Simulation summary

An In atom (with a share of the trapped electrons; neighbours O at 2.08, 2.13, 2.20 and 2.24 Å; nearest metal Zn at 2.85 Å; 2.09 Å from the defect) at an O vacancy (charge 0; the missing O was bonded to 3 In; nearest metals In at 2.0 Å, In at 2.1 Å, In at 2.3 Å, In at 2.9 Å and Zn at 3.2 Å) in amorphous In-Ga-Zn oxide (In:Ga:Zn = 10:1:1) was studied in HSE06 ΔSCF on r2SCAN geometries (remark: not checked against measurements; a learned potential made the glass; it may ionize in a larger cell), where its In 3d core-level shift (CLS) from the mean In binding energy in the pristine film equals -0.23 eV.
Within r2SCAN on r2SCAN+rVV10 geometries, a Cl atom (in Cl3Hf; bonded to Hf) of the adsorbed product of the step HfCl4 → HfCl3* + Cl* on bare wurtzite ZnO(10-10) (coverage 0.75 per nm²) (remark: the product may have lower forms) is found to have a Cl Bader charge (ground state) of -0.60 e, a Bader charge on Cl in the core-hole state, including the charge of the hole of 0.10 e and a Bader electrons gained by the adsorbate upon core-hole creation (overestimates the charge transfer) of 0.25.